Calculated properties

- Ta₅Mo [P-3m1, trigonal], W at the Mo position (W_Mo), 1 in every 6 substituted: r2SCAN ΔE_sub 0.2 eV
- BaMg₆Sn₂ [P4/mmm, tetragonal], Li at the Mg position (Li_Mg) (14-fold site), 1 in every 24 substituted: HSE06 ΔE_sub -0.3 eV
- Mg₃Pb₄S₃Se₄ [Cm, monoclinic], As at the Se position (As_Se) (site 4 of 4), 1 in every 12 substituted: r2SCAN+rVV10 ΔE_sub 1.9 eV
- RaAs₃ [C2/m, monoclinic], K at the Ra position (K_Ra), 1 in every 8 substituted: r2SCAN ΔE_sub 1.4 eV